Calculated properties

compound & space group & case & functional & remark & result \\
\hline
HfSn₂S₃Se₃ & R3 & - & r2SCAN+D3(BJ) & doubtful: two programs disagree under rVV10 & mh* (harmonic average over directions) 0.469 m₀ \\
Ca₃Y₃P₃Te₂S & Cm & - & AM05 & - & mh* (harmonic average over directions) 0.354 m₀ \\
dicalcium germanate & Fddd & - & LDA & - & mh* (harmonic average over directions) 1.470 m₀ \\
half-Heusler TiNiGe & F-43m & - & PBEsol & - & mh* (harmonic average over directions) 0.872 m₀; polycrystalline shear modulus in the Voigt-Reuss-Hill approximation 91.14 GPa; Young's modulus (Voigt–Reuss–Hill average) 230.0 GPa; second-order elastic constant C11 265.9 GPa; second-order elastic constant C12 108.5 GPa \\
Bi₂STeI₂ & Pm & - & GLLB-SC & - & mh* (harmonic average over directions) 1.648 m₀ \\
AsPN₂F₄ & Cm & - & r2SCAN+D3(BJ) & doubtful & mh* (harmonic average over directions) 3.152 m₀ \\
AcFBrI & R3m & two-dimensional crystal, thickness of 2 layers & LDA (VWN) & - & mh* (harmonic average over directions) 0.684 m₀ \\
CdAl₄As₂P₂S & Pm & - & r2SCAN & - & mh* (harmonic average over directions) 0.382 m₀; median optical transition energy 5.196 eV; CdAl₄P₄S–CdAl₄As₄S mixing energy (R3m endmembers as reference) 4.568 meV atom⁻¹ \\
SnGe₅S₄Se₈ & - & two-dimensional crystal & r2SCAN+D3(BJ) & - & mh* (harmonic average over directions) 0.357 m₀ \\
CdAt₂ & R3̄m & two-dimensional crystal, thickness of 4 layers & r2SCAN+rVV10 & - & mh* (harmonic average over directions) 0.533 m₀ \\
Co₄Se₄Br₃Cl & P1 & - & SCAN+rVV10 & doubtful & mh* (harmonic average over directions) 1.786 m₀ \\
Rb4InGa5 & Imm2 & - & r2SCAN & - & mh* (harmonic average over directions) 0.923 m₀ \\
CsRbK₂Na₄Se₄ & I4mm & - & r2SCAN & - & mh* (harmonic average over directions) 1.328 m₀; RbKNa₂Se₂–CsKNa₂Se₂ mixing energy (P4mm endmembers as reference) 1.074 meV atom⁻¹ \\
LuScC₃N₆ & R3 & - & r2SCAN & - & mh* (harmonic average over directions) 1.164 m₀; polycrystalline shear modulus in the Voigt-Reuss-Hill approximation 28.72 GPa; Young's modulus (Voigt–Reuss–Hill average) 75.53 GPa; Lu₂C₃N₆–Sc₂C₃N₆ mixing energy (R32 endmembers as reference) -0.087 meV atom⁻¹; νH 0.315; longitudinal wave velocity of the polycrystalline aggregate 5.456 km/s \\
lithium hexachlorohafnate & R3̄ & - & r2SCAN+D3(BJ) & - & mh* (harmonic average over directions) 1.454 m₀ \\
Mg₂Ag₄SnGeSe₈ & C2 & - & PBEsol & doubtful: the gap is so narrow that the bands may be inverted & mh* (harmonic average over directions) 0.147 m₀ \\
BaPb₃SeS₃ & I4/mmm & - & r2SCAN & - & mh* (harmonic average over directions) 0.176 m₀ \\
RbMgBi & P4/nmm & - & r2SCAN & doubtful & mh* (harmonic average over directions) 0.447 m₀ \\
Mg₂Zn₅Hg₃S₆Se₄ & C2 & - & r2SCAN & - & mh* (harmonic average over directions) 0.365 m₀; MgZn₄S₃Se₂–MgHg₄S₃Se₂ mixing energy (I4̄m2 endmembers as reference) 1.490 meV atom⁻¹ \\
MgBeSn₂P₄ & I4̄ & - & PBEsol & - & mh* (harmonic average over directions) 0.244 m₀; polycrystalline shear modulus in the Voigt-Reuss-Hill approximation 35.40 GPa; Young's modulus (Voigt–Reuss–Hill average) 90.66 GPa; second-order elastic constant C11 96.55 GPa; second-order elastic constant C12 53.62 GPa; second-order elastic constant C13 52.90 GPa \\
Rb₂CdSnTe₄ & I4̄2m & - & PBEsol & - & mh* (harmonic average over directions) 0.701 m₀; polycrystalline shear modulus in the Voigt-Reuss-Hill approximation 9.57 GPa; Young's modulus (Voigt–Reuss–Hill average) 24.32 GPa; second-order elastic constant C11 30.21 GPa; second-order elastic constant C12 10.96 GPa \\
Al₇P₄Sb₂As & P1 & - & r2SCAN & - & mh* (harmonic average over directions) 0.401 m₀; polycrystalline shear modulus in the Voigt-Reuss-Hill approximation 44.52 GPa; Young's modulus (Voigt–Reuss–Hill average) 111.9 GPa; Al₇P₄Sb₃–Al₇P₄As₃ mixing energy (R3 endmembers as reference) 5.828 meV atom⁻¹; νH 0.257; Vickers hardness HV from an empirical formula 6.722 GPa \\
K₂Na₂ThO₄ & C2/m & - & r2SCAN+D3(BJ)-ATM & doubtful & mh* (harmonic average over directions) 3.824 m₀ \\
Y₇ScO₁₂ & Pm & - & mBEEF & doubtful & mh* (harmonic average over directions) 1.575 m₀ \\